First-principles data

r2SCAN gives a Ga atom (bonded to 5 O; to 4 O without the defect; 3.93 Å from the defect) at interstitial H (charge -1; as a hydroxyl; nearest metals Zn at 2.4 Å, In at 2.6 Å, In at 2.6 Å, Zn at 2.8 Å and In at 3.2 Å) in InGaZnO$_4$ with an amorphous structure (remark: such values missed their lab check; a learned potential made the glass; it may ionize in a larger cell; metals trap two of the electrons, and in HSE06 such forms are almost never as stable as charge +1; includes a lasting rearrangement of the glass; the sign means little, as η is near 1) a quadrupole coupling C_Q of ⁷¹Ga of -17.2 MHz and a field-gradient asymmetry η of 0.93.

BEEF-vdW on rescaled rev-vdW-DF2 geometries predicts that Al/Sc-terminated Al$_3$Sc(111) with one outermost Al atom replaced by Mo (remark: the same calculation in rev-vdW-DF2 missed its lab check on pure metals) has a substitution energy (Mo taken from solid Mo, Al returned to solid Al) of 1.59 eV and a segregation energy (from the like site 4.9 Å deep, negative if this site is favored) of 0.59 eV.

r2SCAN gives the point defect $\mathrm{V_{Zn}}$ in wurtzite ZnO (in its lowest form at each charge) (remark: not checked against measurements) a relaxation volume (charge -2, Fermi level at the valence band top) of -0.1 Å³, a relaxation volume (charge -2, Fermi level at the conduction band bottom) of -3.4 Å³, a slope of the formation energy with tensile biaxial strain in the (001) plane (charge -2, Fermi level at the valence band top) of -5 meV/% and a slope of the formation energy with tensile strain under uniaxial stress along [100] (charge -2, Fermi level at the valence band top) of -1 meV/%.

binary-encounter-Bethe (BEB) theory on Hartree-Fock orbitals with an ωB97M-V threshold gives gaseous SnMe3(OH) (name: hydroxotrimethyltin) (remark: not checked against measurements) a total electron-impact ionization cross section at 70 eV of 14.2 Å², a total electron-impact ionization cross section at 100 eV of 13.8 Å², a total electron-impact ionization cross section at 200 eV of 10.9 Å², a total electron-impact ionization cross section at 500 eV of 6.36 Å² and a total electron-impact ionization cross section at 1000 eV of 3.84 Å².

rev-vdW-DF2 on r2SCAN+rVV10 geometries gives the reaction Si-O + HF → Si-F + H-O of one molecule with one Si-O bond in amorphous SiO2 of low density (at one 1.62 Å bond picked as typical, with the attacked Si bonded to 4 O, and the leaving O to 2 Si at an angle of 129° to the bond) (remark: not checked against measurements; the glass is a bond-switching model) an energy of the molecule beside the bond before it reacts (relative to the free gas and the empty glass) of -0.41 eV.

r2SCAN with HSE06 band edges + a polaron self-interaction correction gives the point defect $\mathrm{Hf_{Al}}$ in ordered Ga$_{0.125}$Al$_{0.875}$N (Cm) (an ordered alloy, on the 4b site with 4 N neighbours at a mean 1.89 Å) (remark: this method missed its lab check on levels) a zero phonon line (hole capture at charge 0) of 4.51 eV, a relaxation energy (hole capture at charge 0) of 0.99 eV, a mean phonon energy (hole capture at charge 0) of 73 meV, a lower bound on the Huang Rhys factor (hole capture at charge 0) of 13.5, a classical barrier to nonradiative capture (hole capture at charge 0) of 3.14 eV and an emission width at 300 K (hole capture at charge 0) of 0.67 eV.

r2SCAN+rVV10 gives the reaction HfCp(NMe2)3 → C11H22HfN3* + H* (by C-H scission; HfCp(NMe2)3 = (cyclopentadienyl)tris(dimethylamido)hafnium) at a full inhibitor layer of thiophene (bound by thiophene → C4H4S*; 2.7 per nm²), less one molecule per cell, on bare (110) face of tungsten (1.48 nm² cell) (remark: not checked against measurements) a reaction energy (from the separated reactants to the adsorbed products) of -2.14 eV.

ωB97M(2)//PBE0-D3(BJ) gives the gas-phase reaction Ru(PhEt)(chd) → Ru(PhEt) + chd (PhEt: ethylbenzene, chd: 1,3-cyclohexadiene) (remark: not checked against measurements; far from the other functionals) a reaction enthalpy at 298 K of 402.4 kJ/mol.

r2SCAN+rVV10//rev-vdW-DF2 predicts that pentane-2,4-dionate on the Mo(321) surface (1.67 nm² cell, acac: acetylacetonate) (remark: not checked against measurements) has a mean formation energy per adsorbate (0.6 per nm², against CH4(g), H2O(g) and H2(g)) of 2.20 eV, a mean formation energy per adsorbate (1.2 per nm², against CH4(g), H2O(g) and H2(g)) of 2.20 eV, a mean formation energy per adsorbate (1.8 per nm², against CH4(g), H2O(g) and H2(g)) of 2.24 eV, a mean formation energy per adsorbate (2.4 per nm², against CH4(g), H2O(g) and H2(g)) of 2.29 eV, a mean formation energy per adsorbate (3.0 per nm², against CH4(g), H2O(g) and H2(g)) of 2.76 eV and a mean formation energy per adsorbate (3.6 per nm², against CH4(g), H2O(g) and H2(g)) of 3.00 eV.

r2SCAN ΔSCF on r2SCAN+rVV10 geometries predicts that a surface Ru atom (bonded to H and 9 Ru, and to S of the adsorbate; 0.1 Å above the adsorbate-free surface's top heavy atom; one of 2 alike) beside reacted H2S (split into S (on Ru) and 2 × H (on Ru)) on adsorbate-free Ru (0001) facet (coverage 0.99 per nm²) (remark: other products may be lower) has a core-level Ru 3d5/2 binding energy (from the Fermi level, calibrated to one measured line) of 279.79 eV, a core-level Ru 3d5/2 binding-energy shift (relative to the substrate's own line) of -0.20 eV, an initial-state part of the Ru 3d5/2 shift (relative to the substrate's own line) of -0.17 eV and a final-state (screening) part of the Ru 3d5/2 shift (relative to the substrate's own line) of -0.03 eV.

RPBE at r2SCAN's lattice predicts that Ge on Si's site next to interstitial Si in diamond cubic Si (Fd-3m) (charge +2, C2v symmetry) has a mean distance from Si to 4 Si neighbours (for the defect's Si, 64-site cell, one k-point) of 2.469 Å.

HSE06-D3//r2SCAN+rVV10 gives adsorbed Si$_2$H$_6$ on a bare monoclinic HfO$_2$ ($\bar{1}$11) surface (coverage 0.76 per nm², reacted: split into SiH3 (on O) and SiH3 (on Hf), 1 Si-Si bond opened) (remark: not checked against measurements; other products may be lower) a reactive adsorption energy from the gas (negative if exothermic) of -1.65 eV.

transition-state theory on rev-vdW-DF2//r2SCAN+rVV10 gives the reaction Hf(OtBu)4 → C16H35HfO4* + H* (by C-H scission; Hf(OtBu)4 = tetrakis(tert-butoxo)hafnium) at a full inhibitor layer of aniline (bound by aniline → C6H6N* + ½ H2; 5.4 per nm²), less one molecule per cell, on bare (111) face of copper (1.48 nm² cell, gas at 10 Pa) (remark: not checked against measurements; assumes that the H is carried off; with estimated vibrations) a log10 of the net rate per site in s⁻¹, ignoring competing reactions (150 °C) of -35.0, a log10 of the net rate per site in s⁻¹, ignoring competing reactions (250 °C) of -29.4 and a log10 of the net rate per site in s⁻¹, ignoring competing reactions (350 °C) of -25.5.

RPBE on rescaled r2SCAN geometries gives a free-standing 1.04 nm thick (100) film of RuAl (Pm-3m) (7 atomic layers, both faces Al-terminated, with 5.6 N atoms/nm² adsorbed in an ordered layer on the top face, 300 K, current along [011]) (remark: not checked against measurements) a ballistic conductance per width (Fermi level shifted by -0.2 eV) of 10.4 G₀/nm, a ballistic conductance per width (Fermi level shifted by -0.1 eV) of 8.77 G₀/nm, a ballistic conductance per width (Fermi level shifted by +0.1 eV) of 6.82 G₀/nm and a ballistic conductance per width (Fermi level shifted by +0.2 eV) of 6.49 G₀/nm.

ωB97M-V/SMD//B3LYP-D4 gives the Si–H bond-breaking reaction of Si(OSiH$_3$)$_2$(SiH$_3$)–H, a cluster model for native SiO_x on Si, with HF$_2$⁻(aq) (3 further explicit waters, etchant at 1 mol/L, associative path) (remark: this method missed its lab check; a lower path may exist) a gas-phase electronic part of the Gibbs energy barrier at 25 °C of 9.9 kJ/mol, a continuum solvation part of the Gibbs energy barrier at 25 °C of 26.1 kJ/mol, a zero-point part of the Gibbs energy barrier at 25 °C of 7.5 kJ/mol, a thermal enthalpy part of the Gibbs energy barrier at 25 °C of 4.0 kJ/mol and an entropic (-TΔS) part of the Gibbs energy barrier at 25 °C of 47.1 kJ/mol.

HSE06 on r2SCAN+rVV10 geometries predicts that calcium- and hafnium-codoped wurtzite GaN, with 4.17% and 4.17% of cation sites occupied, respectively (stress-free, one quasi-random Ga44Ca2Hf2N48 cell, lowest unconstrained path found for polarization reversal in 48 formula units) (remark: not checked against measurements) has a switching barrier of 98.9 meV per formula unit.